[r2SCAN+rVV10] Zr2TaGe6 in C222, (001) surface, 20.8 Å film: calculated bandgap energy = 0.00 eV
[HSE] RbKSe5 in Cm: calculated bandgap energy = 1.66 eV